When gaseous HfMeCl3⁻ (doublet, anion of: trichloro(methyl)hafnium) is calculated with ωB97X-D3(BJ), the Hf-C distance is 2.248 Å, the Hf-Cl distance (center to ligand) is 2.439 Å, the smallest C-Hf-Cl angle is 94 degrees, the largest C-Hf-Cl angle is 135 degrees, the smallest Cl-Hf-Cl angle is 99 degrees and the largest Cl-Hf-Cl angle is 147 degrees.
When the transition state of the gas-phase reaction HfCp2Cl2 + Si(OH)(NH2)3 → Hf(OSi(NH2)3)CpCl2 + CpH (singlet path; second reactant: a molecular model of a silanol on nitride; surface modeled: silicon nitride) is calculated with ωB97X-D3(BJ) (remark: another of the model's groups binds in the highest saddle, which may lie too low), the Hf-C distance (breaking bond) is 2.67 Å, the Hf-C Mayer bond order (breaking bond) is 0.86, the H-O distance (breaking bond) is 1.31 Å, the H-O Mayer bond order (breaking bond) is 0.30, the Hf-O distance (forming bond) is 2.11 Å and the Hf-O Mayer bond order (forming bond) is 0.60.
When the vapor-phase ligand metathesis of HfF4 with Zn(C2H5)2 giving Hf(C2H5)F3 and Zn(C2H5)F is calculated with ωB97X-D3(BJ), the Hf-C distance (new bond in the first product) is 2.20 Å, the Hf-C Mayer bond order (new bond in the first product) is 1.00, the Hirshfeld charge on the Hf in the first product is 0.95 e, the Zn-F distance (new bond in the second product) is 1.76 Å, the Zn-F Mayer bond order (new bond in the second product) is 0.79 and the Hirshfeld charge on the Zn in the second product is 0.56 e.
When the transition state of the gas-phase reaction Hf(CH3O)(MeCp)2(CH3) + Si(OH)(NH2)3 → Hf(OSi(NH2)3)(CH3O)(MeCp)2 + CH4 (singlet path; second reactant: a molecular model of a silanol on nitride; surface modeled: silicon nitride) is calculated with ωB97X-D3(BJ), the Hf-C distance (breaking bond) is 2.56 Å, the Hf-C Mayer bond order (breaking bond) is 0.70, the H-O distance (breaking bond) is 1.08 Å, the H-O Mayer bond order (breaking bond) is 0.56, the Hf-O distance (forming bond) is 2.25 Å and the Hf-O Mayer bond order (forming bond) is 0.43.
When the gas-phase reaction Hf(CH3)2Cp2 + Si(O)(OSiH3)2 → Hf(OSi(CH3)(OSiH3)2)(CH3)Cp2 (second reactant: a molecular model of a silanone, which is an Si=O; surface modeled: silica) is calculated with ωB97X-D3(BJ), the Hf-C distance (broken bond, in the product) is 4.41 Å, the Hf-C Mayer bond order (broken bond, in the product) is 0.00, the Hf-O distance (new bond in the product) is 1.98 Å, the Hf-O Mayer bond order (new bond in the product) is 0.90, the Si-C distance (new bond in the product) is 1.85 Å and the Si-C Mayer bond order (new bond in the product) is 1.22.
When the gas-phase reaction HfCp2Cl2 + SiF(OH)(OSiH3)2 → Hf(OSiF(OSiH3)2)CpCl2 + CpH (second reactant: a molecular model of a silanol beside a fluoride; surface modeled: silica) is calculated with ωB97X-D3(BJ), the Hf-C distance (reacting bond in the first reactant) is 2.48 Å, the Hf-C Mayer bond order (reacting bond in the first reactant) is 1.80, the Hirshfeld charge on the Hf in the first reactant is 0.51 e, the H-O distance (reacting bond in the second reactant) is 0.96 Å and the H-O Mayer bond order (reacting bond in the second reactant) is 0.93.
We ran ωB97X-D3(BJ) on the gas-phase reaction HfCp2Cl2 + B(OH)(OSiH3)2 → Hf(OB(OSiH3)2)CpCl2 + CpH (second reactant: a molecular model of boron's hydroxyl; surface modeled: silica) and found that its Hf-C distance (reacting bond in the first reactant) is 2.48 Å, its Hf-C Mayer bond order (reacting bond in the first reactant) is 1.80, its Hirshfeld charge on the Hf in the first reactant is 0.51 e, its H-O distance (reacting bond in the second reactant) is 0.96 Å and its H-O Mayer bond order (reacting bond in the second reactant) is 0.91.
When the gas-phase reaction HfCp2Cl2 + Si(OH)(CH3)(OSiH3)2 → Hf(OSi(CH3)(OSiH3)2)CpCl2 + CpH (second reactant: a molecular model of a silanol beside a methyl; surface modeled: a low-k organosilicate) is calculated with ωB97X-D3(BJ), the Hf-C distance (reacting bond in the first reactant) is 2.48 Å, the Hf-C Mayer bond order (reacting bond in the first reactant) is 1.80, the Hirshfeld charge on the Hf in the first reactant is 0.51 e, the H-O distance (reacting bond in the second reactant) is 0.96 Å and the H-O Mayer bond order (reacting bond in the second reactant) is 0.93.
When the gas-phase reaction HfCp2Cl2 + cyclo[NHSiH2NHSiH2] → Hf(NHSiH2NHSiH2(cyclo[CHCHCHCHCH]))CpCl2 (second reactant: a molecular model of a silazane ring of two Si; surface modeled: silicon nitride) is calculated with ωB97X-D3(BJ), the Hf-C distance (reacting bond in the first reactant) is 2.48 Å, the Hf-C Mayer bond order (reacting bond in the first reactant) is 1.80 and the Hirshfeld charge on the Hf in the first reactant is 0.51 e.
We ran PBE0-D3(BJ) on gaseous HfMe3 and found that its Hf-C distance (centre to ligand) is 2.186 Å, its intrinsic atomic orbital charge on the central Hf is 1.19 e and its Bader charge on the central Hf is 1.77 e.
We ran ωB97X-D3(BJ) on gaseous HfPh(OMe)3⁻ (doublet, anion of: trimethoxo(phenyl)hafnium) (remark: the ion is at best metastable) and found that its Hf-C distance (center to ligand) is 2.315 Å, its shortest Hf-O distance (center to ligand) is 1.983 Å, its longest Hf-O distance (center to ligand) is 1.992 Å, its smallest C-Hf-O angle is 90 degrees, its largest C-Hf-O angle is 120 degrees and its smallest O-Hf-O angle is 96 degrees.
When the reactant complex of the gas-phase reaction Hf(CH3O)3Cp + cyclo[OSiH2OSiH2OSiH2] → Hf(OSiH2OSiH2OSiH2(cyclo[CHCHCHCHCH]))(CH3O)3 (singlet; second reactant: a molecular model of a siloxane ring of three Si; surface modeled: silica) is calculated with ωB97X-D3(BJ), the Hf-C distance (bond that the reaction breaks) is 2.50 Å, the Hf-C Mayer bond order (bond that the reaction breaks) is 1.75, the Si-O distance (bond that the reaction breaks) is 1.71 Å, the Si-O Mayer bond order (bond that the reaction breaks) is 0.86, the Hf-O distance (bond that the reaction forms) is 2.23 Å and the Hf-O Mayer bond order (bond that the reaction forms) is 0.35.